DFT results

crystal & space group & system & theory & remark & result \\
\hline
InGe6Te8 & R-3, no. 148 & 2D sheet, N = 2 layers & rMS-RPBEl & - & density of states N(E) averaged over approximately E_F ± 0.2 eV 0.524 states/eV per atom \\
V8Ga4B3C & R3m, no. 160 & - & MS-B86bl & doubtful: it includes the strain energy of another functional's geometry & mixing energy relative to V2GaC and V2GaB in the R3m structure -8.277 meV/atom \\
Pt7Ge & Fm-3m, no. 225 & - & DFT-LDA & - & density of states N(E) averaged over approximately E_F ± 0.4 eV 0.968 states/eV per atom \\
Mg4Au2In & R-3m, no. 166 & (10-11) surface plane, 7.9 Å thick layer & GGA-PBEsol & - & E_surf 0.86 J m⁻² \\
CuF3 (copper(III) fluoride) & Im-3, no. 204 & Cd_Cu, 1/8 substitution & r²SCAN & - & unit-cell parameter a 7.403 Å; avg. dopant–NN distance (6 neighbors) 2.144 Å; relative change in mean atomic volume 4.636 % \\
Pt4AuCu & P4/mmm & (110) surface, 7.8 Å film & r²SCAN+SOC & - & E_surf 1.87 J m⁻² \\
Co7ReFe8 & Cmmm, no. 65 & middle dopant pair & r²SCAN & doubtful & pair interaction energy (negative = attractive) 0.016 eV \\
Pd3S & Cmcm, no. 63 & (1 0 0) surface plane, 11.0 Å thick layer & r²SCAN & - & WF 4.15 eV \\
Tl2Cu2SnSe4 & Fmm2, no. 42 & (1 1 0) surface plane, 8.0 Å thick layer & HISS & - & EA 4.37 eV \\
Mn2Zn5Ga & Pbam, no. 55 & In_Ga, 1/4 substitution & r²SCAN & doubtful & substitutional energy 0.64 eV \\
Zn2OS & I-42d & - & r²SCAN+rVV10 & - & enthalpy of formation -1.28 eV/atom \\
Cr3Si-type Nb3Pt & - & Ca_Pt, 1/8 substitution & r²SCAN & - & unit-cell parameter a 5.203 Å; avg. dopant–NN distance (12 neighbors) 2.988 Å; relative change in mean atomic volume 1.860 % \\